Simulation summary

## VMoIrSi in F-43m
r2SCAN results
N_3d(EF) of V in states/(eV·V atom): 0.35
N_4d(EF) of Mo in states/(eV·Mo atom): 0.30
N_5d(EF) of Ir in states/(eV·Ir atom): 0.23
N_3p(EF) of Si in states/(eV·Si atom): 0.022

## Mg4Ag2Zn3 in P-3m1
r2SCAN results
N_4d(EF) of Ag in states/(eV·Ag atom): 0.023
N_3d(EF) of Zn in states/(eV·Zn atom): 0.004

## LaMoN3 in P4mm
r2SCAN results
N_5d(EF) of La in states/(eV·La atom): 0.034
N_4f(EF) of La in states/(eV·La atom): 0.028
N_4d(EF) of Mo in states/(eV·Mo atom): 0.064
N_2p(EF) of N in states/(eV·N atom): 0.12

## U2Ru3Si5 in C2/c
r2SCAN results
N_6d(EF) of U in states/(eV·U atom): 0.31
N_5f(EF) of U in states/(eV·U atom): 1.46
N_4d(EF) of Ru in states/(eV·Ru atom): 0.36
N_3p(EF) of Si in states/(eV·Si atom): 0.13

## Fe4CoSi in P4/mmm
r2SCAN results
N_3d(EF) of Fe in states/(eV·Fe atom): 0.55
N_3d(EF) of Co in states/(eV·Co atom): 0.46
N_3p(EF) of Si in states/(eV·Si atom): 0.10

## Gd2ZnSb4 in P-4m2
r2SCAN+rVV10 results
N_5d(EF) of Gd in states/(eV·Gd atom): 0.19
N_4f(EF) of Gd in states/(eV·Gd atom): 0.054
N_3d(EF) of Zn in states/(eV·Zn atom): 0.011
N_5s(EF) of Sb in states/(eV·Sb atom): 0.024
N_5p(EF) of Sb in states/(eV·Sb atom): 0.36

## LaFe5P3 in Cmcm
r2SCAN results
N_5d(EF) of La in states/(eV·La atom): 0.31
N_4f(EF) of La in states/(eV·La atom): 0.11
N_3d(EF) of Fe in states/(eV·Fe atom): 0.62
N_3p(EF) of P in states/(eV·P atom): 0.26

## U4Ru7As6 in Im-3m
r2SCAN results
N_6d(EF) of U in states/(eV·U atom): 0.41
N_5f(EF) of U in states/(eV·U atom): 0.61
N_4d(EF) of Ru in states/(eV·Ru atom): 0.34
N_4s(EF) of As in states/(eV·As atom): 0.025
N_4p(EF) of As in states/(eV·As atom): 0.12